Simulation summary

Task: estimate the LDA result for ThCr4Al8 (I4/mmm, no. 139).
Answer: net spin moment 0.00 μ_B/atom

Q: What does r²SCAN give for ordered Ta0.5Nb0.5C (P6_3/mmc, no. 194)?
A: The net spin moment is 0.00 μ_B/atom.